First-principles data

We ran DFT (r2SCAN) on TiCoPtGa [F-43m] and found that its net spin moment is 0.50 μB/atom.
When monoclinic U3Np2PuN6 [C2/m, monoclinic] is calculated with DFT (r2SCAN), the net spin moment is 0.00 μB/atom.
We ran DFT (r2SCAN) on NaCu(CO3)2 [R-3] and found that its net spin moment is 0.20 μB/atom.
When monoclinic Ti5Se8 [C2/m, monoclinic] is calculated with DFT (r2SCAN), the net spin moment is 0.00 μB/atom.